## perovskite SrTiO3 with 2 Pb for Sr in 8 formula units, one quasi-random cell, stress-free
r²SCAN+rVV10 results
remark: not checked against measurements
E − 0.75 E(perovskite SrTiO₃) − 0.25 E(perovskite PbTiO₃): 17.5 meV per formula unit